First-principles data

CHCHC(O)CHC adsorbed on Ru(0001) / r2SCAN+rVV10//rev-vdW-DF2 (remark: the same calculation in rev-vdW-DF2 missed its lab check) / E_form (ref. CH₄(g), H₂O(g), H₂(g)) 4.90 eV
amorphous InGaZnO₄ with a low mass density of 5.53 g cm⁻³, O atom (bonded to 1 In, 1 Ga and 1 Zn; to 1 In, 1 Ga and 2 Zn without the defect; 2.80 Å from the defect) at an O vacancy (charge 0; the missing O was bonded to 2 In and 1 Ga; nearest metals In at 1.5 Å, In at 2.0 Å, Ga at 2.9 Å, Ga at 3.2 Å and In at 3.2 Å) / r2SCAN meta-GGA (remark: such values missed their lab check; a learned potential made the glass) / ¹⁷O C_Q 5.26 MHz / EFG tensor asymmetry 0.17
the reaction BO* → B* + O* on Si-terminated C54-TiSi2(111) / rev-vdW-DF2 (remark: this method missed its lab check; the surface itself rearranges) / Ea from the adsorbed reactant 0.98 eV
a free-standing (210) film of 16 cation layers cut from rock salt (Fm-3m) MgO, bare / PBEsol on r2SCAN+rVV10 geometries (remark: not checked against measurements) / surface energy σ (mean of both faces) 1.75 J/m2 / energy relative to the bulk rock salt (Fm-3m) phase 267.3 meV per cation / absolute difference in E_vac between the top and bottom surfaces 0.00 eV
bilayer of α-In2Se3-type Ga2S3 (fourfold side up) on α-In2Se3-type Ga2S3 (fourfold side down) in AbBcA BcAaB stacking, stacking order: bottom → top, anions: uppercase / r2SCAN+rVV10 (remark: not checked against measurements) / VBM with respect to the top-side vacuum level (at 0.31 of the way from Γ to M) -5.545 eV / layer-resolved VBM weight (layer 1, numbered bottom to top) 50 % / layer-resolved VBM weight (layer 2, numbered bottom to top) 50 % / lowest conduction-band energy referred to the vacuum above (at 0.92 of the way from the zone centre to M) -3.428 eV / layer 1 contribution to the CBM (layers counted from the bottom) 50 % / layer 2 contribution to the CBM (layers counted from the bottom) 50 %
monoanion [WO₂Cl₂(OH)(H₂O)]⁻ in water solution, distorted octahedral coordination, spin singlet / ωB97M-V/SMD//B3LYP-D4 with no outer waters / W partial atomic charge (IAO) 1.88 e / ⟨q_IAO⟩ of the Cl ligands -0.59 e / hydroxide ligand IAO charge -0.43 e / mean IAO partial charge per oxo oxygen -0.69 e / sum of IAO atomic charges over the coordinated water molecule 0.11 e / charge of the most positive hydrogen atom in the intrinsic atomic orbital basis 0.432 e
gaseous B(AsH3), name: (arsine)boron / ωB97X-D3(BJ) / ZPVE 0.641 eV / minimum harmonic frequency ω_min 159 cm-1 / highest harmonic vibrational frequency 2324 cm-1
Te-site-doped 2H-MoTe₂ (P63/mmc) with an atomic ratio P/(Te + P) of 2.08% (5.4×10²⁰ cm⁻³), layered crystal in bulk form, neutral dopant superlattice, r2SCAN+rVV10 cell parameters of the undoped host, SOC excluded / LAK on r2SCAN+rVV10 geometries (remark: not checked against measurements; its carriers are neither clearly free nor bound; the valence band edge is ill-defined) / calculated mean energy of the minority-spin in-gap impurity band above the valence band maximum 0.28 eV / calculated minority-spin in-gap impurity band minimum (energy above the VBM) 0.21 eV / calculated in-gap IB maximum, E_max − Ev (minority spin) 0.36 eV / degree of filling of the minority-spin dopant band in the forbidden gap 2 % / P character of the minority-spin in-gap impurity band 15 % / fraction of the minority-spin in-gap impurity band localized on the nearest neighbors of P 20 %